Simulation summary

Crystal, Space group, System, Theory, Average distance between Nb and its 6 nearest neighbours [Å]
NbRuO4, Cmmm, 1 + 1 superlattice, DFT-r2SCAN, 2.005